First-principles data

With DFT (LDA), we obtain for Cu<sub>4</sub>Zn<sub>2</sub>SiGeSe<sub>8</sub> (space group Amm2) (remark: doubtful: it includes the strain energy of another functional's geometry) a ΔH<sub>mix</sub> relative to Cu<sub>2</sub>ZnGeSe<sub>4</sub> (I-42m) and Cu<sub>2</sub>ZnSiSe<sub>4</sub> (I-42m) of 0.948 meV/atom.

Calculations on a neutral vacant Sn site in Ni-Sn compound NiSn<sub>2</sub> (space group Fm-3m) (24-atom cell, Ni-rich) with rev-vdW-DF2 (remark: doubtful: it includes the strain energy of another functional's geometry) yield an energy of formation of 0.7 eV.

Calculations on RuRhCo (space group I4mm) with DFT-r2SCAN yield an electronic DOS in a window of about ±0.4 eV centered on the Fermi energy of 1.145 states/eV per atom, a DOS spin polarization near E<sub>F</sub> of -8.44 % and a maximum local spin moment of 1.947 μ_B.

Calculations on a Pt substitutional on Cd in cadmium cyanamide (CdCN<sub>2</sub>) (space group R-3m) (1 in 16) with DFT-HSE06 yield a substitution energy of 2.9 eV.

With DFT (LDA), we obtain for Cu<sub>4</sub>Ge<sub>2</sub>S<sub>2</sub>Te<sub>3</sub>Se (space group P1) an electronic DOS in a window of about ±0.4 eV centered on the Fermi energy of 0.336 states/eV per atom.

With DFT-HSE06, we obtain for RaZnPF (space group P4/nmm) a computed smallest direct gap of 1.110 eV.

With DFT-r2SCAN, we obtain for Ca<sub>4</sub>Cu<sub>3</sub>AgTe<sub>4</sub>F<sub>4</sub> (space group I-42m) an E<sub>form</sub> of -2.1 eV/atom.

Calculations on the Fe-Co-Ni-Pd compound Fe<sub>5</sub>Co<sub>3</sub>NiPd (space group Cm) with DFT-r2SCAN yield a computed bandgap energy of 0.0 eV.

With MACE-MPA-0 (machine-learned potential), we obtain for Ni substituting for Pd in La2PdAs2 (space group P63/mmc) (1 in 6) a substitution energy of 0.6 eV.

Calculations on Te substituting for S (site 6 of 8) in AsS2 (space group P21) (2.08% Te) with r2SCAN+D3(BJ) yield a computed largest E<sub>g</sub> near the Fermi energy of 1.239 eV and a computed HOMO-LUMO energy gap ΔE<sub>HL</sub> of 1.239 eV.

With TM, we obtain for a (100) slab of KAgInCl<sub>6</sub> (potassium silver indium chloride) (space group C2) (13.8 Å film) (remark: doubtful: it includes the strain energy of another functional's geometry) a surface formation energy of 0.2 J/m2.

Calculations on the (100) surface of BaMg2AuAg (space group I4mm) (6.7 Å film) with DFT-PBEsol yield an E<sub>vac</sub> − E<sub>F</sub> of 3.3 eV.

With SCAN+rVV10, we obtain for a neutral Cu interstitial defect in In<sub>2</sub>MnZr<sub>2</sub>S<sub>6</sub> (indium manganese zirconium sulfide) (space group C2/m) (33-atom cell) (remark: not the ground state) a net magnetic moment of the simulation cell (spin only) of 14.04 μ_B and a maximum local spin moment of 4.350 μ_B.

Calculations on the Pd-Au-In compound Pd<sub>4</sub>AuIn (space group C2/m) with PET-MAD-S 1.6 (machine-learned potential) yield a V/N of 16 Å³/atom.

Calculations on Rb6TeSe5 (space group P31m) with DFT-r2SCAN yield an orientationally averaged effective hole mass (harmonic average) of 1.764 m0.

Calculations on a Ta substitutional on Nb (site 1 of 3) in Zr<sub>3</sub>Nb<sub>3</sub>C<sub>2</sub>N<sub>4</sub> (space group P4mm) (1 in 12) with r2SCAN+rVV10 yield an electronic DOS in a window of about ±0.4 eV centered on the Fermi energy of 0.340 states/eV per atom.

With DFT (LDA), we obtain for a Ge substitutional on Cu in chalcopyrite CuBS<sub>2</sub> (1 in 8) a computed HOMO-LUMO energy gap ΔE<sub>HL</sub> of 0.000 eV.

With r2SCAN+rVV10, we obtain for a 2D sheet of MnNiSTe (space group R3m) (3 layers) (remark: doubtful) an E<sub>vac</sub> − E<sub>F</sub> of 4.9 eV.

With DFT-PBEsol, we obtain for SrAgO<sub>2</sub> (strontium silver oxide) (space group P4/mmm) an electronic DOS in a window of about ±0.4 eV centered on the Fermi energy of 0.162 states/eV per atom.

Calculations on Ga<sub>7</sub>AlP<sub>2</sub>Sb<sub>6</sub> (space group R3m) with BEEF-vdW yield an E<sub>form</sub> of -0.2 eV/atom.

With r2SCAN+SOC, we obtain for Mg3Zn2 (space group C2/m) an electronic DOS in a window of about ±0.4 eV centered on the Fermi energy of 0.279 states/eV per atom.

With PET-OMat-S (machine-learned potential), we obtain for the Ni-Ag-Cu-Al compound NiAgCu<sub>2</sub>Al<sub>6</sub> (space group Cm) a bulk modulus of 103 GPa.

With PET-OMat-S (machine-learned potential), we obtain for a (010) slab of Sr<sub>2</sub>ZnGeN (space group P2<sub>1</sub>/m) (3.8 Å film) a surface formation energy of 0.6 J/m2.

Calculations on In5PAs2Sb2 (space group Imm2) with DFT (LDA) yield an E<sub>form</sub> of -0.2 eV/atom.